{"formula": "Si vacancy with added 2 H near the interface of pseudomorphic Si0.5Ge0.5 on Si(001)", "case": "at a depth of 3.4 Å in the Si from interface 1", "xc": "DFT (r2SCAN)", "remark": "one site in one model; not checked against measurements", "binding energy (positive if bound) relative to 2 separate atoms of interstitial H 6.8 Å into the Si (Fermi level at the VBM of Si0.5Ge0.5) [eV]": 4.60, "binding energy (positive if bound) relative to 2 separate atoms of interstitial H 6.8 Å into the Si (Fermi level at mid-gap of Si0.5Ge0.5) [eV]": 4.25, "binding energy (positive if bound) relative to 2 separate atoms of interstitial H 6.8 Å into the Si (Fermi level at the CBM of Si0.5Ge0.5) [eV]": 3.63}